HSE06@PBE predicts that a 2D form of ordered MgI0.75Br1.25 has an electron affinity of 1.90 eV.

r²SCAN predicts that the (11-20) surface of SiSn (space group P63mc) (6.3 Å film, hydrogen-capped) has an electron affinity of 2.97 eV.

PBE+U predicts that tetragonal HfTiGe2O8 (space group I-4m2) has a volume of 11.5 Å³ per atom.

PBE0@PBE gives a (110) slab of tetragonal ordered Mg0.5Cd0.5Se (space group I-42d) (t_film = 17.0 Å) a calculated smallest direct gap of 3.391 eV.

r²SCAN predicts that a (010) slab of orthorhombic CaPtGa (space group Pnma) (t_film = 8.8 Å) has a density of states within about 0.2 eV of the Fermi level of 0.536 states/eV per atom.

LDA predicts that the (110) surface of zinc-blende BP (space group F-43m) (7.9 Å film) has an electron affinity of 5.44 eV.

LDA gives trigonal HfMoS2Te2 (space group P3m1) a density of states within about 0.4 eV of the Fermi level of 0.443 states/eV per atom.

PBEsol predicts that a (10-10) slab of hexagonal Sc2In (space group P6_3/mmc) (t_film = 4.3 Å) has a work function of 3.59 eV.